| Formula | Space group | System | Theory | Result |
|---|---|---|---|---|
| ZrNb₂SeTe₅ | P3m1 | +2.4% biaxial strain in the (0001) plane | HSE06+D3(BJ) | D(E) averaged from about 0.2 eV below to about 0.2 eV above E_F 0.464 states/eV per atom |
| Hf6RhGa2 | P-62m | - | vdW-DF-C09 | D(E) averaged from about 0.2 eV below to about 0.2 eV above E_F 1.027 states/eV per atom |
| W₂NbS₃Te₃ | Cm | - | optB88-vdW | D(E) averaged from about 0.2 eV below to about 0.2 eV above E_F 0.390 states/eV per atom |
| NbFe4Co | F-43m | - | rev-vdW-DF2 | D(E) averaged from about 0.2 eV below to about 0.2 eV above E_F 1.212 states/eV per atom; electron spin polarization in an energy window around E_F -37.71 %; maximum atom-resolved spin moment 1.565 Bohr magnetons |